Calculated properties

According to r²SCAN+rVV10 on rev-vdW-DF2 geometries, an ordered monolayer of the carboxylic acid C7H5F9O2 (R-COOH → RCOO* + H*, R = 1H,1H,2H,2H-perfluorohexyl, H* on a surface anion) on bare monoclinic ZrO₂(1̄11) substrate (areal density 2.25 nm⁻², 1-molecule supercell) (remark: not checked against measurements) has a reaction energy per molecule (from the uncoated surface and the gas, negative if favourable) of -3.11 eV.